detailed balance with unit sticking on optB88-vdW//rev-vdW-DF2 run on adsorbed (CH3)3CNH2 on Cu(111) (remark: the same calculation in rev-vdW-DF2 missed its lab check on binding energies) finished: log10 k_des (s⁻¹) at 200 °C = 7.2, log10 k_des (s⁻¹) at 300 °C = 8.8, log10 k_des (s⁻¹) at 400 °C = 10.0
ωB97M-V//ωB97X-D3(BJ) run on gas-phase dissociation GaPhCl2⁻ → GaCl2 + Ph⁻ (remark: not checked against measurements) finished: ΔE_diss(0 K) = 3.82 eV
HSE06 on r2SCAN geometries run on amorphous 2:1:1 indium-gallium-zinc oxide, O atom (bonded to 2 In, 1 Ga and 1 Zn; 2.96 Å from the defect) at interstitial H (charge +1; as a hydroxyl; nearest metals In at 2.6 Å, Ga at 2.6 Å, In at 2.7 Å, Ga at 2.8 Å and In at 2.8 Å) (remark: such values missed their lab check; a learned potential made the glass) finished: electric quadrupole coupling constant C_Q of the O-17 nucleus = 2.88 MHz
B2GP-PLYP-D3(BJ)//ωB97X-D3(BJ) run on gas-phase ion-pair formation e⁻ + MoCpCl → MoCp⁺ + Cl⁻ + e⁻ (remark: not checked against measurements) finished: thermochemical onset at 0 K = 7.61 eV